Simulation summary

At the rev-vdW-DF2 level, AlI3 adsorbed on Al/Rh-terminated RhAl(110) precovered with 2.8 Me-amd per nm² (1.77 nm² cell, Me-amd: N,N'-dimethylacetamidinate) (remark: this method missed its lab check on clean surfaces; it may split as it lands; an adsorbed state may be short-lived; the clean surface's cell may differ in width) shows an adsorption energy penalty vs. the clean surface (positive = weaker binding) of 0.52 eV.

According to r²SCAN, an O atom (bonded to 2 Ga and 1 Zn at 1.89 to 2.02 Å) in melt-quenched amorphous InGaZnO4 (quench rate 270 K/ps) (melt-quench model no. 8, without defects) (remark: such values missed their lab check; a learned potential made the glass) has a NQCC C_Q for ¹⁷O of 4.88 MHz and an EFG asymmetry parameter η of 0.40.

According to CCSD(T)//ωB97X-D3(BJ), the gas-phase dissociation BHF → BH + F (remark: not checked against measurements) has a bond cleavage energy at 0 K of 6.20 eV.

According to r2SCAN+rVV10, a 4-atom In cluster on Ru(0001), with a full layer of H in fcc hollows (lowest-energy structure lying parallel to the surface) has a shortest In-In bond length in the cluster of 3.17 Å, a minimum distance to surface H atoms of 2.26 Å, a net atomic charge summed over the cluster, Bader method of 1.60 e, a net Hirshfeld spin moment of the cluster of 0.0 μ_B and an E_adh (vs. isolated cluster at its as-adsorbed geometry, positive if bound) of 6.24 eV.

According to ωB97X-D3(BJ), gaseous NbS2 (name: niobium disulfide) has a zero-point vibrational energy (ZPVE) of 0.084 eV.

According to r2SCAN+rVV10 on rescaled r2SCAN geometries, a H interstitial in NiSi (nickel monosilicide) in Pnma (P_H2 = 1 bar, solid solution only, compounds not considered) (remark: not checked against measurements) has a log₁₀ solubility of H (H/host atomic ratio) at 100 °C of -16.8, a log₁₀ solubility of H (H/host atomic ratio) at 400 °C of -11.0 and a log₁₀ solubility of H (H/host atomic ratio) at 800 °C of -8.2.

At the HSE06 on r2SCAN geometries level, an O atom (bonded to 2 In and 1 Zn at 1.89 to 2.09 Å) in a-In–Ga–Zn–O with cation ratio In:Ga:Zn = 4:2:3 (melt-quench model no. 2, without defects) (remark: such values missed their lab check; a learned potential made the glass) shows a NQCC C_Q for ¹⁷O of 4.34 MHz.

According to rev-vdW-DF2, the reaction CHF2* → CF2* + H* on Ir(211) (remark: not checked against measurements) has a reaction energy E_rxn, non-interacting separate adsorbates of -0.78 eV.

At the r2SCAN+rVV10 level, ZrO2 (polar orthorhombic Pca2₁) doped with B on 6.25% of the cation sublattice and charge-balanced by vacancies on 1.56% of O sites (0 GPa, one Zr30B2O63 quasirandom supercell, lowest of the unconstrained ferroelectric switching paths found, 32 formula units) (remark: the saddle is unconfirmed) shows a cell volume per cation at the saddle point of 33.81 Å^3 and a computed band gap (at the transition state) of 4.42 eV.

At the rev-vdW-DF2//r2SCAN+rVV10 level, the reaction C8H17S* + H* → OctSH at a full inhibitor layer of 1-octanethiol (bound by OctSH + OH* → C8H17S* + H2O; 4.5 per nm²) on a-Al2O3 with a surface OH coverage of 7.2 per nm² (lateral cell area: 1.11 nm²) (remark: r2SCAN+rVV10 missed its lab check on layers' densities and losses; one patch of a glass that a learned potential made; the slab has a lower form) shows a ΔE_rxn (adsorbed products) of 0.68 eV, a reaction energy to the separated products of 1.83 eV and a ΔE_des (gaseous product) of 1.15 eV.

According to r2SCAN on HSE06 geometries, the F-vacancy pair (F_O–Va_O) in monoclinic zirconium(IV) oxide (charge 0, spin 1/2, on the O site with 4 Zr at a mean 2.21 Å and the O site with 3 Zr at a mean 2.09 Å, about C1 symmetry, nucleus: Zr with 5 O at 2.11 to 2.23 Å and 1 F at 2.23 Å, with the most spin) (remark: hardly checked against measurements for such a metal; much of the isotropic part may be the PAW potential's error; the isotropic part is numerically unsure by about 3 MHz; the orbital term is left out, and may be large; the isotropic part lacks core polarization; in a test radical the isotropic part was over 25% off the all-electron value) has an isotropic ⁹¹Zr HFCC of 33.4 MHz.

At the RPBE//rev-vdW-DF2 level, the surface reaction BH3* + Cl* ⟶ BH2* + HCl* on the Mo(110) slab (remark: not checked against measurements) shows a reaction energy E_rxn, non-interacting separate adsorbates of 2.07 eV.

At the PBEsol ΔSCF on r2SCAN+rVV10 geometries level, a Si atom (in ClH2Si; bonded to 2 H and Cl, and to Ge of the surface) of reacted SiH2Cl2 (split into ClH2Si (on Ge) and Cl (on Ge)) on Ge(100)-p(2×2) (clean, buckled dimers) (adsorption density 0.78 nm⁻²) (remark: not checked against measurements; other products may be lower) shows a ΔBE(Si 2p3/2) vs. Si bonded to 2 H and 2 Cl in SiH2Cl2(g) of -3.11 eV.

At the PBEsol + dilute-defect thermodynamics level, a vacant Al site in Os2Al3 in I4/mmm (Al (2a) site) (remark: not checked against measurements) shows an effective energy of formation of the defect at low temperature, stoichiometric crystal of 3.85 eV.

According to ωB97M-V//ωB97X-D3(BJ), the gas-phase dissociative ionization e⁻ + IrCp(CO)(PH3) → Ir(CO)(PH3)⁺ + Cp + 2 e⁻ (remark: not checked against measurements) has a thermochemical threshold at 0 K of 11.51 eV.

According to rev-vdW-DF2, CH3C(CH2)CH3 on the mixed aluminum/scandium-terminated Al3Sc (111) surface (remark: this method missed its lab check) has an adsorption energy (negative values indicate binding) of -0.63 eV and a formation energy w.r.t. CH4(g) + H2(g) of 2.66 eV.

At the PBEsol level, RP Sr5Ti4O13 ((001) film at -1% biaxial strain, space group Ccce, the ideal Ruddlesden-Popper cell's axes a ≤ b) (remark: not checked against measurements) shows an a of 3.847 Å, a unit cell parameter b of 3.847 Å, a c-axis length of 36.088 Å, a volume per formula unit of 267.03 Å^3 and an average inter-octahedral bond angle at the shared anions of 173.5 degrees.

According to HSE06-D3(BJ)//r2SCAN+rVV10 with a CCSD(T) cluster correction, the etch step (*O)SiF3 + HF(g) + HF(g) → *OH + HF(g) + SiF4(g) (HF breaking the last Si-O back bond, with a second HF as the proton's relay; once the site has reacted with 2 HF) on α-cristobalite SiO2(101) with a surface fluorine density of 4.9 nm⁻² (periodic slab with a lateral area of 1.63 nm²) (remark: r2SCAN+rVV10 missed its lab check on barriers) has a transition state energy E_TS referenced to the free reactants of 0.77 eV and an energy barrier for the back reaction from the adsorbed product complex of 1.40 eV.

At the PBE0-D3(BJ)//ωB97X-D3(BJ) level, the gas-phase ion-pair formation e⁻ + TiF4(PMe3) → TiF3(PMe3)⁺ + F⁻ + e⁻ (remark: not checked against measurements) shows a thermochemical threshold at 0 K of 8.46 eV.

According to ωB97X-D3(BJ), gaseous InMe3(SMe2)⁺ (doublet, cation of: (dimethyl sulfide)trimethylindium) has a Hirshfeld spin pop. per CH3 ligand (max) of 0.80 and a Hirshfeld spin population on the dimethyl sulfide ligand of 0.01.

At the r²SCAN level, a Si dangling bond with three Si back-bonds in the near-interface region of Si(001) covered by HfSiO4 (0.6 Å into the Si from interface 1, the upper (001) face of Si against HfSiO4, total charge 0, reaction: Si• + HF → Si-F + H) (remark: one path at one site in one model; the released atom ends up bonded, not free; more than one step, with one saddle converged; only H's modes are counted; not checked against measurements) shows a ZPE correction to the forward barrier (H) of -0.177 eV, a ΔZPE of the forward barrier for D of -0.125 eV, a ZPE(transition state) − ZPE(final state) for hydrogen of 0.019 eV, a zero-point correction to the reverse barrier with deuterium of 0.014 eV, a zero-point vibrational energy (ZPVE) correction to the energy of reaction, with H of -0.196 eV and a ΔE_ZPE (reaction, D) of -0.139 eV.

At the B2GP-PLYP-D3(BJ)//ωB97X-D3(BJ) level, the gas-phase dissociative ionization e⁻ + (CH2SiH2)2 → C2H7Si2⁺ (SMILES [CH]1[SiH2]C[SiH2]1) (rearranged) + H + 2 e⁻ (parent molecule: 1,3-disilacyclobutane) (remark: not checked against measurements) shows a thermochemical threshold at 0 K of 10.59 eV.

According to B2GP-PLYP-D3(BJ)//ωB97X-D3(BJ), the dissociation of gaseous SnH(CF3) into SnH and CF3 (remark: not checked against measurements) has a bond cleavage energy at 0 K of 2.32 eV.

According to HSE06 on r2SCAN+rVV10 geometries, Hf-doped rutile TiO2 (1 Hf replacing Ti in 8 formula units) (strained (110) film, lattice-matched in plane to RuO2, space group No. 8, Cm) (remark: not checked against measurements; for one orientation of the dopants; its symmetry isn't settled) has a computed band gap of 3.58 eV.

According to LAK on r2SCAN geometries, an O atom (bonded to 2 In, 1 Ga and 1 Zn at 1.88 to 2.21 Å) in a-In–Ga–Zn–O with cation ratio In:Ga:Zn = 2:3:1 (melt-quench model no. 2, without defects) (remark: such values missed their lab check; a learned potential made the glass) has a NQCC C_Q for ¹⁷O of 2.36 MHz.

At the r2SCAN+rVV10 on rescaled r2SCAN geometries level, a P interstitial in CuAl2 (copper dialuminide) in I4/mcm (in equilibrium with PH3 and H2 at 1 bar each, compound phases excluded) (remark: not checked against measurements) shows a log₁₀ solubility of P (P/host atomic ratio) at 100 °C of -11.5, a log₁₀ solubility of P (P/host atomic ratio) at 400 °C of -5.9 and a log₁₀ solubility of P (P/host atomic ratio) at 800 °C of -3.1.

According to r2SCAN+rVV10, the reaction Sn (adatom) + Si (top layer) → Sn (top layer) + Si (adatom) (an adatom's exchange into the top layer) on clean Si(001)-2×1 with −3.0% in-plane biaxial strain (2.22 nm² slab cell) (remark: not checked against measurements) has an energy of the products relative to the reactants of 0.59 eV and a best-site reaction energy to the product, among the sites sampled of 0.26 eV.

At the r2SCAN with HSE06 band edges level, a Mo interstitial in YAG (yttrium aluminium garnet) (remark: a lower state may be missing; an unsure finite-size correction) shows a zero-phonon line (ZPL) for electron capture at q = +4 of 3.57 eV, an E_rel (e⁻ capture at q = +4) of 1.13 eV, an average phonon energy for electron capture in charge state +4 of 80 meV, a HR factor S, lower limit (e⁻ capture, charge state +4) of 14.0, a classical energy barrier to non-radiative electron capture by the defect in charge state +4 of 1.32 eV and a free-to-bound emission linewidth at room temperature (electron capture in charge state +4) of 0.74 eV.

According to PBEsol, Mg substituting for Al at the Σ5 (310)[001] symmetric tilt grain boundary in CsCl-type NiAl (one solute atom per 0.78 nm²) (remark: not checked against measurements) has a Rice-Wang ΔW_sep per solute, no solute migration to a better surface site after cleavage (< 0 embrittling) of -0.04 eV.

According to PBE0-D3(BJ)//ωB97X-D3(BJ), the gas-phase dissociative ionization e⁻ + FeCp(SiH3)(CO) → FeCp(CO)⁺ + SiH3 + 2 e⁻ (remark: not checked against measurements; a ground state's spin is unsure) has a thermochemical threshold at 0 K of 8.96 eV.

At the r2SCAN on HSE06 geometries level, a vacancy of C next to a vacancy of Si in 4H-SiC in P63mc (4H polytype, charge +1, spin 3/2, on the hexagonal site of C and the hexagonal site of Si, about C3v symmetry) (remark: such values missed their lab check; a state with opposed spins is lower; not HSE06's ground state; not corrected for spin contamination) shows an axial ZFS D_SS from the spin-spin interaction alone of 1518 MHz and a magnitude of the spin-spin contribution to the fine-structure parameter E of 0.00 MHz.

At the B2GP-PLYP-D3(BJ)//ωB97X-D3(BJ) level, gaseous GaMe2(hfac) (name: (hexafluoroacetylacetonato)dimethylgallium) (remark: not checked against measurements) shows a first vertical ionization energy of 9.71 eV, an adiabatic ionization energy of 8.97 eV, a vertical first electron affinity of 1.26 eV, an EA_adiab of 1.87 eV and a vertical detachment energy (VDE) of the anion of 2.34 eV.